| crystal | space group | system | theory | remark | result |
|---|---|---|---|---|---|
| clean GaAs(110) (ε$_∥$ = −3.0%) | - | neutral Al atom on Ga's site, 1.27 nm² supercell | r²SCAN+rVV10 | - | ⟨d(Al–host)⟩ for the bonds of Al in the top atomic layer 2.40 Å; bond length averaged over all bonds from a second-atomic-layer Al atom to the host lattice 2.44 Å; mean Al–host bond distance with Al in the 3rd atomic layer 2.42 Å; mean host–Al bond length, layer 4 2.42 Å; d$_{avg}$ of the Al–host bonds with Al in atomic layer 6 2.42 Å |
| α-Al2O3 | R-3c | Fe on Al's site, charge +1, 2 unpaired electrons, no free-carrier scattering, averaged over directions | HSE06 (partly with r²SCAN force constants) + T-matrix and Boltzmann transport | the same calculation in r2SCAN missed its lab check on dopants that give free carriers; the defect's scattering is probably a little low; leaves out scattering by the defect's spin or reorientation; the change in the bonds probably reaches beyond the atoms calculated | n$_{defect}$ for a 10% reduction in κ$_L$ at 300 K 8.2e+19 cm^-3 |
| rock salt Al0.75Sc0.25N with Zn on 2.08% of the cation sites and Zr on 2.08% of the cation sites | - | stress-free, one quasi-random Al34Sc12ZrZnN48 cell | r²SCAN+rVV10 | not checked against measurements | lattice constant a 4.192 Å |
| gaseous GeOI | - | name: iodooxogermanium | G0W0@ωB97X-D3(BJ)//ωB97X-D3(BJ) | not checked against measurements | negative of the energy of occupied level 13 relative to vacuum, counted from the highest, degenerate levels grouped 28.9 eV |